First-principles data

| Crystal | Symmetry | Functional | Result |
|---|---|---|---|
| HfTiMoN$_3$ | P3m1 | PBEsol | N(E) within ~0.2 eV of E$_F$ 0.526 states/eV per atom |
| RuCoGa$_2$ | Fm$\bar{3}$m | PET-OMAD-S (machine-learned potential) | G$_H$ 84.64 GPa; Hill-averaged Young's modulus 222.3 GPa; elastic constant C$_{11}$ 289.4 GPa; elastic constant C$_{12}$ 152.5 GPa; elastic constant C$_{44}$ 97.51 GPa; Poisson's ratio (Voigt–Reuss–Hill average) 0.313 |
| LaSbAl$_2$O$_6$ | I$\bar{4}$2m | PBEsol | V/N 11 Å^3/atom |
| InAl7N8 | P3m1 | HSE06@PBE | theoretical band-gap energy 2.5 eV |